{"compound": "CsCl-type RuSi", "space_group": "Pm-3m", "system": "(110) surface, 10.4 Å film", "method": "GGA-PBE", "mean nearest-neighbour distance [Å]": 2.493, "film thickness (nucleus to nucleus) [Å]": 8.365, "minimum interatomic distance [Å]": 2.446}
{"compound": "RuCu2Al6", "space_group": "P-3m1", "system": "(10-10) surface, 7.1 Å film", "method": "GGA-PBE", "mean nearest-neighbour distance [Å]": 2.462, "film thickness (nucleus to nucleus) [Å]": 5.847, "minimum interatomic distance [Å]": 2.423}